Cu (space group Fm-3m), +2% uniaxial strain along [110]
functional: DFT (r2SCAN)
DOS near EF (about ±0.2 eV): 0.287 states/eV per atom
Fermi velocity averaged over the Fermi surface: 11.38 10⁵ m/s
directionally averaged bare plasma frequency: 9.218 eV
direction-averaged ρλ: 6.610 10⁻¹⁶ Ω m²
strain energy Es: 2.057 meV atom⁻¹
axial stress under uniaxial loading (tensile positive): 2.708 GPa
lab value: unstrained Cu (Fm-3m): plasma energy = 9.3 eV (optical constants)

Co4IrMn (space group F-43m)
functional: DFT-LDA
DOS near EF (about ±0.2 eV): 1.069 states/eV per atom
spin polarization near the Fermi level: -43.36 %
largest local spin magnetic moment μ_spin: 3.165 Bohr magnetons

gamma-AlTi (space group P4/mmm)
functional: HSE12+SOC
DOS near EF (about ±0.2 eV): 0.483 states/eV per atom
Fermi velocity averaged over the Fermi surface: 6.074 10⁵ m/s

Nb4Pt (space group R-3m)
functional: hybrid DFT (HSE06)
DOS near EF (about ±0.2 eV): 0.754 states/eV per atom

CeIrPt (space group Imma)
functional: DFT (r2SCAN)
DOS near EF (about ±0.2 eV): 1.481 states/eV per atom

AuCu6Zn (space group P4/mmm)
functional: hybrid DFT (HSE06)
DOS near EF (about ±0.2 eV): 0.201 states/eV per atom

BaGaSiZn2 (space group I4mm)
functional: LDA (VWN)
DOS near EF (about ±0.2 eV): 0.327 states/eV per atom

MgSc2Zr (space group P4/mmm)
functional: DFT-LDA
DOS near EF (about ±0.2 eV): 1.202 states/eV per atom
Fermi velocity averaged over the Fermi surface: 2.134 10⁵ m/s

AlBiS2 (space group P2/c)
functional: DFT (PBEsol)
DOS near EF (about ±0.2 eV): 0.124 states/eV per atom

Rh3V2 (space group Immm), under an applied pressure of 16 GPa
functional: DFT (r2SCAN)
DOS near EF (about ±0.2 eV): 0.919 states/eV per atom

GaNiPtZr (space group P-6m2)
functional: DFT (PBEsol)
DOS near EF (about ±0.2 eV): 0.590 states/eV per atom
G_VRH: 63.87 GPa
Young's modulus E in the Hill approximation: 171.3 GPa
elastic stiffness c11: 267.6 GPa
elastic stiffness c12: 152.5 GPa
elastic stiffness c13: 118.9 GPa

SiTiY (space group P4/nmm)
functional: DFT (r2SCAN)
DOS near EF (about ±0.2 eV): 0.946 states/eV per atom

AgAl6Cu (space group P4/mmm)
functional: DFT (PBEsol)
DOS near EF (about ±0.2 eV): 0.358 states/eV per atom

AgGaZr4 (space group I422), -2.4% uniaxial strain parallel to [100]
functional: hybrid DFT (HSE06)
DOS near EF (about ±0.2 eV): 0.836 states/eV per atom

MgSc2Zn (space group P4mm)
functional: vdW-DF2
DOS near EF (about ±0.2 eV): 1.230 states/eV per atom
Fermi velocity averaged over the Fermi surface: 2.705 10⁵ m/s

AsCV2 MAX phase
functional: hybrid DFT (HSE06)
DOS near EF (about ±0.2 eV): 0.367 states/eV per atom